Computed values

cubic NbCoPb (F-43m); HSE06; aggregate compressional wave velocity V_P 4.832 km/s; S-wave velocity of the polycrystalline material 2.531 km/s; Debye temperature Θ_D from the average sound velocity 322.7 K
monoclinic Al6PAs5 (C2); PBEsol; aggregate compressional wave velocity V_P 6.059 km/s; S-wave velocity of the polycrystalline material 3.401 km/s; Debye temperature Θ_D from the average sound velocity 399.6 K
cubic Ni2As (Fm-3m); MACE-MPA-0 (machine-learned potential); aggregate compressional wave velocity V_P 5.079 km/s; S-wave velocity of the polycrystalline material 2.126 km/s; Debye temperature Θ_D from the average sound velocity 298.8 K
Sn3SiGe (Imma); PET-OMAD-S (machine-learned potential); aggregate compressional wave velocity V_P 3.878 km/s; S-wave velocity of the polycrystalline material 2.020 km/s; Debye temperature Θ_D from the average sound velocity 219.2 K
tetragonal CdHgZn2Te4 (I-4); PBEsol; aggregate compressional wave velocity V_P 3.321 km/s; S-wave velocity of the polycrystalline material 1.703 km/s; Debye temperature Θ_D from the average sound velocity 180.9 K
cubic Co2ZnSi (Fm-3m); MACE-MPA-0 (machine-learned potential); aggregate compressional wave velocity V_P 6.345 km/s; S-wave velocity of the polycrystalline material 3.188 km/s; Debye temperature Θ_D from the average sound velocity 475.9 K
galaxite (manganese(II) aluminate); MACE-MPA-0 (machine-learned potential) (remark: not the ground state); aggregate compressional wave velocity V_P 8.374 km/s; S-wave velocity of the polycrystalline material 4.216 km/s; Debye temperature Θ_D from the average sound velocity 648.6 K
trigonal Al2InSi3C3N3 (P31m); r2SCAN; aggregate compressional wave velocity V_P 9.717 km/s; S-wave velocity of the polycrystalline material 5.819 km/s; Debye temperature Θ_D from the average sound velocity 860.5 K
monoclinic Al8AsP3Sb4 (C2); SevenNet-0 (machine-learned potential); aggregate compressional wave velocity V_P 5.364 km/s; S-wave velocity of the polycrystalline material 2.697 km/s; Debye temperature Θ_D from the average sound velocity 307.3 K
monoclinic LaInZnTe2Se (Pm); PBEsol; aggregate compressional wave velocity V_P 2.744 km/s; S-wave velocity of the polycrystalline material 1.622 km/s; Debye temperature Θ_D from the average sound velocity 168.3 K
orthorhombic La4RuCuAu2 (Pmm2); PBEsol; aggregate compressional wave velocity V_P 3.178 km/s; S-wave velocity of the polycrystalline material 1.415 km/s; Debye temperature Θ_D from the average sound velocity 162.5 K
CrMo2Co5 (Cmmm); PBEsol; aggregate compressional wave velocity V_P 6.935 km/s; S-wave velocity of the polycrystalline material 3.812 km/s; Debye temperature Θ_D from the average sound velocity 563.5 K
cubic HfFe2Ge (Fm-3m); MACE-MPA-0 (machine-learned potential); aggregate compressional wave velocity V_P 5.390 km/s; S-wave velocity of the polycrystalline material 2.883 km/s; Debye temperature Θ_D from the average sound velocity 404.4 K
InAlBP3 (Imm2); PBEsol; aggregate compressional wave velocity V_P 6.612 km/s; S-wave velocity of the polycrystalline material 3.651 km/s; Debye temperature Θ_D from the average sound velocity 457.1 K
orthorhombic Pt4Zn3Au (Fmm2); PBEsol; aggregate compressional wave velocity V_P 3.932 km/s; S-wave velocity of the polycrystalline material 1.618 km/s; Debye temperature Θ_D from the average sound velocity 222.5 K
monoclinic Y2Ag2MgGa2 (C2/m); PBEsol; aggregate compressional wave velocity V_P 4.286 km/s; S-wave velocity of the polycrystalline material 2.242 km/s; Debye temperature Θ_D from the average sound velocity 272.6 K